Simulation summary

| Formula | Symmetry | System | Method | Result |
|---|---|---|---|---|
| Cd2Hg2ZnTe5 | R3m | +0.75% biaxial strain in the (0001) plane | PBEsol | energy relative to the unstrained cell 0.851 meV/atom; mean in-plane stress, positive in tension 0.547 GPa |
| GaAlO3 | R32 | - | PBEsol | lattice constant a 4.888 Å; lattice constant c 26.53 Å; density 5.252 g/cm³; mean distance to the nearest neighbour 1.887 Å |